DFT results

monoclinic gallium oxide, Pd on the Ga site, octahedral Ga site, +1 charge state, free-carrier scattering neglected, defect concentration 1×10²⁰ cm⁻³ by PBEsol (partly with r2SCAN force constants) + T-matrix and Boltzmann transport (remark: the same calculation in r2SCAN missed its lab check on dopants that give free carriers; the longest shear waves are probably too slow) => avg. phonon-defect scattering rate (ΔM only, f = 1 THz) 0.027 ns⁻¹